DFT results

When interstitial Li at the Si core of the 30° Shockley partial in SiC (space group F-43m) (Burgers vector 1/6⟨112⟩, line along ⟨110⟩, glide plane (111), core structure: glide set, with its core atoms paired along the line, one defect per 12.3 Å of line) is calculated with r2SCAN, the distance between lithium and its closest atom in the bulk, charge +1 is 1.89 Å and the Löwdin charge of Li in the bulk, charge state +1 is 0.78 e.